Relaxed structures from a DFT study of these cases:
- solid Al2Mg(acac)4(OiPr)4; molecular crystal
- gaseous Al2Mg(acac)4(OiPr)4

They can include metastable forms, forms that only their symmetry keeps from distorting, and reference structures, such as a clean host or a free molecule. Many lattices were held, and may come from another functional.

The crystal (Al2MgC32H56O12), relaxed in rev-vdW-DF2 with the lattice free:
{"group": "Ccce", "origin": 2, "cell": {"a": 15.008, "b": 17.396, "c": 14.468}, "sites": [["Al", "8g", 0, 0.25, 0.5482], ["C", "16i", 0.0189, 0.0954, 0.4183], ["C", "16i", 0.0536, 0.1447, 0.0971], ["C", "16i", 0.0811, 0.107, 0.4898], ["C", "16i", 0.1171, 0.13, 0.1756], ["C", "16i", 0.1357, 0.151, 0.8601], ["C", "16i", 0.1377, 0.1007, 0.7736], ["C", "16i", 0.1538, 0.0492, 0.5064], ["C", "16i", 0.2232, 0.194, 0.8745], ["H", "16i", 0.0267, 0.045, 0.374], ["H", "16i", 0.0747, 0.0686, 0.7664], ["H", "16i", 0.107, 0.0735, 0.2078], ["H", "16i", 0.1078, 0.1745, 0.2292], ["H", "16i", 0.1239, 0.1135, 0.9209], ["H", "16i", 0.1377, 0.0158, 0.5691], ["H", "16i", 0.1465, 0.1358, 0.7107], ["H", "16i", 0.1614, 0.0089, 0.4485], ["H", "16i", 0.1863, 0.1353, 0.1509], ["H", "16i", 0.1929, 0.0588, 0.777], ["H", "16i", 0.217, 0.0794, 0.5193], ["H", "16i", 0.2194, 0.1546, 0.3762], ["H", "16i", 0.2215, 0.2268, 0.9394], ["H", "16i", 0.2338, 0.235, 0.8174], ["Mg", "4b", 0, 0.25, 0.75], ["O", "16i", 0.0636, 0.2042, 0.854], ["O", "16i", 0.0708, 0.2041, 0.047], ["O", "16i", 0.0803, 0.1647, 0.5448]]}

A free molecule (2 Al, 32 C, 56 H, 1 Mg and 12 O atoms), relaxed in rev-vdW-DF2:
103
pbc="F F F"
H -2.945 -5.701 1.452
H -5.038 0.361 4.215
H 4.3 -0.068 -4.978
H 3.683 5.408 -0.688
H -5.858 -3.781 1.508
H -5.219 -5.344 0.897
H -5.436 -3.942 -0.203
H 0.145 -5.011 2.889
H 0.476 -5.108 1.153
H -0.687 -6.255 1.898
H -2.691 -1.494 5.972
H -3.835 -2.703 5.374
H -4.446 -1.122 5.964
H -5.533 1.407 0.936
H -4.329 2.53 1.582
H -5.686 1.992 2.627
H 6.353 0.039 -2.184
H 6.346 1.705 -2.776
H 6.393 0.348 -3.951
H 0.933 0.421 -5.694
H 1.009 -1.211 -5.016
H 2.31 -0.65 -6.119
H 1.774 5.398 -3.585
H 3.347 4.779 -4.105
H 3.273 6.117 -2.91
H 4.455 3.183 1.87
H 2.845 3.789 2.281
H 4.064 4.914 1.595
H 0.113 2.221 2.4
H 1.574 1.207 2.269
H 1.051 1.82 3.864
H -0.009 -1.809 3.964
H 0.924 -0.557 4.843
H 1.52 -1.189 3.28
H -0.221 -2.293 -2.323
H -0.784 -0.679 -2.829
H -1.538 -2.145 -3.519
H -4.124 -0.956 -1.03
H -3.883 -1.422 -2.743
H -3.163 0.089 -2.113
H -1.317 2.904 0.733
H -2.305 1.906 -0.365
H -2.345 3.688 -0.497
H -0.194 2.672 -3.437
H -1.643 3.617 -2.972
H -1.671 1.832 -2.887
H 1.425 -2.832 -0.81
H 1.515 -2.434 0.926
H 2.832 -3.363 0.152
H 4.327 0.093 0.503
H 4.602 -1.639 0.872
H 3.314 -0.732 1.72
H -1.046 0.453 3.703
H -2.41 -2.765 -1.25
H 0.072 3.694 -1.169
H 3.384 -1.382 -1.285
O -3.612 -2.468 1.028
O -1.028 -2.988 1.643
O -2.53 -1.64 3.332
O -3.27 0.113 1.408
O 3.938 1.081 -1.876
O 1.601 0.55 -3.134
O 2.205 3.027 -2.484
O 2.697 2.325 0.083
C -2.724 -4.635 1.42
C -4.278 -0.049 3.551
C 3.752 0.258 -4.095
C 3.25 4.426 -0.875
C -3.76 -3.743 1.107
C -1.401 -4.213 1.649
C -3.465 -1.09 4.022
C -4.123 0.518 2.272
C 4.477 0.688 -2.974
C 2.346 0.188 -4.11
C 2.747 4.145 -2.154
C 3.177 3.507 0.189
O -0.603 -0.304 1.834
O -1.558 -1.141 -0.3
O 0.288 1.646 -1.013
O 1.873 -0.201 -0.52
C -5.145 -4.253 0.814
C -0.316 -5.223 1.911
C -3.636 -1.621 5.419
C -4.979 1.682 1.848
C 5.982 0.688 -2.992
C 1.625 -0.349 -5.317
C 2.798 5.185 -3.241
C 3.67 3.89 1.559
C 0.695 1.429 2.897
C 0.615 -0.912 3.846
C -1.111 -1.707 -2.602
C -3.408 -0.956 -1.863
C -1.693 2.822 -0.299
C -1.041 2.724 -2.738
C 2.11 -2.543 0.004
C 3.834 -0.856 0.755
C -0.156 0.178 3.101
C -2.138 -1.712 -1.473
C -0.538 2.776 -1.296
C 2.832 -1.242 -0.333
Mg 0 0 0
Al -2.09 -1.398 1.484
Al 2.09 1.398 -1.484

A free molecule (2 Al, 32 C, 56 H, 1 Mg and 12 O atoms), relaxed in rev-vdW-DF2:
103
pbc="F F F"
H 2.593 4.845 -3.627
H 5.022 3.281 2.714
H -4.29 -3.999 -2.994
H -3.326 -4.127 3.907
H 5.614 3.801 -2.218
H 4.891 4.294 -3.787
H 5.195 2.565 -3.413
H -0.467 5.386 -2.069
H -0.784 4.084 -3.224
H 0.302 5.436 -3.69
H 2.554 5.703 2.484
H 3.616 6.048 1.112
H 4.33 5.546 2.681
H 5.602 0.094 1.453
H 4.463 -0.158 2.783
H 5.778 1.051 2.962
H -6.336 -1.996 -1.041
H -6.213 -3.502 -0.121
H -6.351 -3.566 -1.91
H -1.086 -3.152 -4.071
H -2.342 -4.418 -4.272
H -0.895 -4.706 -3.249
H -1.412 -6.272 1.97
H -3.016 -6.347 1.227
H -2.87 -6.274 3.016
H -4.239 -0.773 3.864
H -2.593 -0.774 4.513
H -3.737 -2.069 5.001
H 0.021 0.459 3.24
H -1.503 0.927 2.441
H -0.951 1.803 3.898
H -0.132 4.215 1.103
H -0.985 4.066 2.671
H -1.613 3.224 1.224
H 0.093 -0.337 -3.253
H 0.754 -1.726 -2.352
H 1.421 -1.302 -3.954
H 3.803 -1.06 -3.009
H 3.174 -1.558 -1.411
H 4.064 -0.019 -1.575
H 1.488 -1.212 2.65
H 2.421 -1.385 1.14
H 2.573 -2.612 2.431
H 0.384 -4.34 -0.122
H 1.885 -4.514 0.839
H 1.802 -3.318 -0.487
H -1.602 1.09 -2.637
H -1.672 2.184 -1.23
H -3.043 2.111 -2.374
H -4.316 0.144 0.594
H -4.702 1.508 -0.502
H -3.363 1.653 0.674
H 1.053 2.635 2.638
H 2.243 0.883 -3.033
H 0.165 -3.243 2.115
H -3.461 -0.275 -1.72
O 3.451 2.509 -1.417
O 0.836 3.2 -1.33
O 2.4 3.734 0.716
O 3.26 1.172 0.839
O -3.855 -2.308 -0.161
O -1.559 -2.839 -1.488
O -1.996 -3.936 0.862
O -2.538 -1.532 1.979
C 2.435 4.139 -2.813
C 4.243 2.987 2.012
C -3.722 -3.497 -2.211
C -2.955 -3.629 3.012
C 3.524 3.38 -2.36
C 1.136 3.991 -2.29
C 3.363 3.968 1.535
C 4.131 1.629 1.659
C -4.418 -2.933 -1.132
C -2.325 -3.399 -2.348
C -2.468 -4.415 1.957
C -2.942 -2.222 2.979
O 0.57 1.643 0.893
O 1.489 0.554 -1.14
O -0.178 -1.839 0.639
O -1.881 -0.358 -0.393
C 4.88 3.535 -2.995
C -0.009 4.781 -2.867
C 3.49 5.397 1.991
C 5.059 0.608 2.262
C -5.92 -3.016 -1.064
C -1.639 -3.959 -3.566
C -2.45 -5.915 2.068
C -3.41 -1.43 4.171
C -0.615 1.316 2.968
C -0.695 3.53 1.753
C 1.018 -0.886 -3.016
C 3.353 -0.693 -2.071
C 1.867 -1.94 1.916
C 1.227 -3.795 0.324
C -2.269 1.511 -1.868
C -3.885 0.959 -0.005
C 0.149 2.301 2.088
C 2.038 0.033 -2.351
C 0.719 -2.734 1.299
C -2.906 0.4 -1.037
Mg 0 0 0
Al 1.991 2.124 -0.239
Al -1.991 -2.124 0.239
